{"compound": "β-ZrF4 (100) surface", "system": "ligand transfer F* + In(CH3)3 → CH3* + InF(CH3)2, which hands CH3 to a top Zr atom (originally bonded to 6 F), 1.54 nm² cell", "method": "r2SCAN+rVV10", "C-Zr distance at the transition state (a bond that the reaction forms) [Å]": 2.32, "In-F distance at the transition state (a bond that the reaction forms) [Å]": 2.57, "In-C distance at the transition state (a bond that the reaction breaks) [Å]": 2.75, "F-Zr distance at the transition state (a bond that the reaction breaks) [Å]": 1.94, "lower bound on the transition state's imaginary frequency [cm-1]": 47}